Calculated properties

compound; system; method; remark; result
bare α-quartz SiO2(0001), closed by siloxane bridges; "etch step (*O)2SiF2 + HF(g) + HF(g) → (*O)SiF3 + *OH + HF(g) (HF breaking the Si-O back bond, with a second HF as the proton's relay; once the site has reacted with 2 HF), 1.44 nm² cell"; HSE06-D3(BJ)//r2SCAN+rVV10; one edge is a state of the slab's back; "calculated E_gap (thin slab, incl. surface states, before reaction) 7.52 eV; pre-reaction highest occupied energy level of the slab with respect to vacuum -9.76 eV; E_LUMO − E_vac of the slab before reaction -2.25 eV; calculated thin-slab energy gap at the reaction saddle point, taking surface states into account 7.55 eV; calculated E_LUMO − E_HOMO of the reacted thin slab (surface states counted, any gas product removed) 7.45 eV; highest occupied eigenvalue of the reacted slab, referenced to the vacuum level, with no gas-phase products present -9.58 eV"
amorphous Si₂N₂O surface with 1.7 NH₂/nm², 3.4 OH/nm² and 3.4 NH/nm²; etch step (*N)(*O)2Si(OH) + H2O(g) → (*O)2Si(OH)2 + *NH (H2O breaking the Si-N back bond), Si site, reactant r(Si-O) = 1.62, 1.63, 1.63 Å and r(Si-N) = 1.71 Å, rupture of the 1.71 Å bond, A_cell = 1.18 nm²; HSE06-D3(BJ)//r2SCAN+rVV10; "one patch of a glass that a learned potential made; one site of one small amorphous model; the surface is metastable, as it has a lower form"; "calculated E_gap (thin slab, incl. surface states, before reaction) 5.24 eV; pre-reaction highest occupied energy level of the slab with respect to vacuum -6.43 eV; E_LUMO − E_vac of the slab before reaction -1.19 eV; calculated thin-slab energy gap at the reaction saddle point, taking surface states into account 5.21 eV"
Ge(100)-2×1 with the dangling bond of every dimer atom saturated by one F; etch step (*Ge)2(*GeF)GeF + Cl2(g) → (*Ge)2GeClF + *GeClF (Cl2 breaking the Ge-Ge dimer bond), 1.28 nm² surface cell; HSE06-D3(BJ)//r2SCAN+rVV10; "a state is metallic, and so sensitive to the k-mesh; its electronic state is in doubt; its k-points omit Γ, so the gap may be too wide"; calculated thin-slab energy gap at the reaction saddle point, taking surface states into account 0.04 eV
Si(100)-2×1 with the dangling bond of every dimer atom saturated by one F; "etch step (*Si)2(*SiF)SiF + F2(g) → (*Si)(*SiF)SiF2 + *SiF (F2 breaking the Si-Si back bond; biaxially strained by -2%), 1.14 nm² surface cell"; HSE06-D3(BJ)//r2SCAN+rVV10; its k-points omit Γ, so the gap may be too wide; "calculated E_gap (thin slab, incl. surface states, before reaction) 1.87 eV; pre-reaction highest occupied energy level of the slab with respect to vacuum -6.96 eV; E_LUMO − E_vac of the slab before reaction -5.09 eV; calculated E_LUMO − E_HOMO of the reacted thin slab (surface states counted, any gas product removed) 1.90 eV; highest occupied eigenvalue of the reacted slab, referenced to the vacuum level, with no gas-phase products present -7.11 eV; E_LUMO of the reacted slab (E_vac = 0, any gas product removed) -5.21 eV"
unpassivated β-Ga₂O₃ (010) surface; etch step PF3(g) → F (on 2 Ga) + PF2 (on 1 Ga and 1 O), with the surface's Ga-O parted (PF3 breaking its P-F bond), 1.37 nm² surface cell; HSE06-D3(BJ)//r2SCAN+rVV10; the surface is metastable, as it has a lower form; "calculated E_gap (thin slab, incl. surface states, before reaction) 3.06 eV; pre-reaction highest occupied energy level of the slab with respect to vacuum -7.21 eV; E_LUMO − E_vac of the slab before reaction -4.16 eV; calculated thin-slab energy gap with the products still on the surface, taking surface states into account 3.06 eV"
bare GaAs(110); etch step HCl(g) → Cl (on 1 Ga) + H (on 1 As) (HCl splitting its H-Cl bond, starting over Ga and As), 1.35 nm² cell; HSE06-D3(BJ)//r2SCAN+rVV10; "for a side route, as the step probably has no barrier; its k-points omit Γ, so the gap may be too wide"; calculated thin-slab energy gap at the reaction saddle point, taking surface states into account 2.04 eV
H-terminated diamond(111) with a single H on every uppermost C atom; etch step (*C)3CH + HCl(g) → (*C)3CCl + H2(g) (HCl replacing H), 0.88 nm² surface cell; r2SCAN+rVV10; its k-points omit Γ, so the gap may be too wide; "calculated E_gap (thin slab, incl. surface states, before reaction) 3.38 eV; calculated E_LUMO − E_HOMO of the reacted thin slab (surface states counted, any gas product removed) 3.46 eV"
hydrogen-terminated 4H-SiC(0001) with one Si-H bond per top-layer Si atom; etch step (*C)3Si• + HF(g) → (*C)3SiF + H(g) (the dangling bond taking F from HF), 0.98 nm² surface cell; HSE06-D3(BJ)//r2SCAN+rVV10; on the hexagonally stacked one of this polytype's two terraces; "calculated E_gap (thin slab, incl. surface states, before reaction) 2.22 eV; pre-reaction highest occupied energy level of the slab with respect to vacuum -5.64 eV; E_LUMO − E_vac of the slab before reaction -3.42 eV; calculated thin-slab energy gap at the reaction saddle point, taking surface states into account 2.65 eV; calculated E_LUMO − E_HOMO of the reacted thin slab (surface states counted, any gas product removed) 3.43 eV; highest occupied eigenvalue of the reacted slab, referenced to the vacuum level, with no gas-phase products present -6.71 eV"
H/InP(001)-(2×2); reaction Sb2(g) → Sb2* (adsorption of a growth species), single H on every dimer, 1.39 nm² surface cell; HSE06-D3(BJ)//r2SCAN+rVV10; its k-points omit Γ, so the gap may be too wide; "calculated E_g,slab before adsorption, surface states included 1.90 eV; top of the occupied states of the slab before adsorption, relative to vacuum -5.30 eV; slab LUMO energy before adsorption, vacuum-referenced -3.40 eV; calculated thin-slab gap after adsorption of the molecule 1.35 eV; slab HOMO level with the molecule adsorbed, relative to the vacuum level -5.14 eV; lowest unoccupied level of the slab with the molecule adsorbed, relative to vacuum -3.79 eV"
bare Si0.5Ge0.5(100), with buckled dimers (p(2×2)); "etch step (*Ge)(*GeCl)(*Si)SiCl → the surface without it + SiCl2(g) (SiCl2 leaving, with its neighbour's Cl; once the site has reacted with 1 Cl2), 1.22 nm² cell"; HSE06-D3(BJ)//r2SCAN+rVV10; "for the first to leave a perfect terrace; its k-points omit Γ, so the gap may be too wide; one random arrangement of the alloy"; "calculated E_LUMO − E_HOMO of the reacted thin slab (surface states counted, any gas product removed) 0.71 eV; highest occupied eigenvalue of the reacted slab, referenced to the vacuum level, with no gas-phase products present -5.04 eV; E_LUMO of the reacted slab (E_vac = 0, any gas product removed) -4.33 eV"
bare β-Si3N4(0001); reaction AlMe3 → AlMe2* + Me* (dissociative adsorption), 1.50 nm² supercell; HSE06-D3(BJ)//r2SCAN+rVV10; -; "calculated energy gap of the unreacted thin slab including surface states 3.77 eV; vacuum-aligned highest occupied eigenvalue of the initial slab -6.76 eV; vacuum-referenced LUMO level of the slab prior to the reaction -2.99 eV"
GaP(110) slab, otherwise clean; reaction CH3* + H* → CH4(g) (recombinative desorption) at two top atoms that face each other across a trough (Ga-CH3 and P-H), 1.25 nm² supercell; HSE06-D3(BJ)//r2SCAN+rVV10; its k-points omit Γ, so the gap may be too wide; "calculated energy gap of the unreacted thin slab including surface states 2.24 eV; vacuum-aligned highest occupied eigenvalue of the initial slab -5.83 eV; vacuum-referenced LUMO level of the slab prior to the reaction -3.59 eV; calculated E_LUMO − E_HOMO of the thin slab in the TS configuration (surface states counted) 2.29 eV; calculated electronic gap of the thin slab model with its surface states following the reaction and release of any volatile product 2.34 eV; E_HOMO (slab, vs. vacuum, after reaction, any gas product removed) -6.03 eV"
AlN(10-10), with one F on each top Al and one H on each top N; "etch step *Al + *NH2 + HBr(g) → *Al-Br + NH3(g) (HBr turning NH2 into NH3; once the site has reacted with 1 HBr), 0.93 nm² cell"; HSE06-D3(BJ)//r2SCAN+rVV10; the reference surface relaxed to a lower form; "calculated E_gap (thin slab, incl. surface states, before reaction) 5.52 eV; pre-reaction highest occupied energy level of the slab with respect to vacuum -8.85 eV; E_LUMO − E_vac of the slab before reaction -3.32 eV"
H-covered 4H-SiC(11-20); neutral O atom on C's site, 1.07 nm² cell; HSE06-D3(BJ)//r2SCAN+rVV10; "includes a rearrangement of the surface; its k-points omit Γ, so the gap may be too wide"; "calculated gap of the thin slab with its surface states (with O in the fourth atomic layer) 2.39 eV; highest occupied level of the slab (with O in the fourth atomic layer, relative to vacuum) -4.33 eV; lowest unoccupied level of the slab (with O in the fourth atomic layer, relative to vacuum) -1.94 eV"
OH-terminated amorphous HfO₂ (6.7 OH nm⁻²); "reaction O-H* + Si2Cl6 → O-Si(SiCl3)Cl2* + HCl (first ligand exchange; SiCl3 = trichlorosilyl), 1.19 nm² supercell"; HSE06-D3(BJ)//r2SCAN+rVV10; "one patch of a glass that a learned potential made; other bonds change too"; "calculated electronic gap of the thin slab model with its surface states following the reaction and release of any volatile product 5.26 eV; E_HOMO (slab, vs. vacuum, after reaction, any gas product removed) -6.76 eV; post-reaction slab LUMO (vs. vacuum, any volatile product removed) -1.50 eV"
clean amorphous InGaZnO₄ surface; "etch step *GaF + HF(g) → *GaF-F + H (on 1 O), where F is shared with In (HF splitting its H-F bond; once the site has reacted with 1 HF), at a site with one Ga that starts bonded to O at 1.87, O at 1.89, O at 1.90, O at 1.94 and F at 2.20 Å, 1.16 nm² cell"; HSE06-D3(BJ)//r2SCAN+rVV10; "one patch of a glass that a learned potential made; the product is barely a minimum; the reference surface relaxed to a lower form"; calculated thin-slab energy gap with the products still on the surface, taking surface states into account 3.02 eV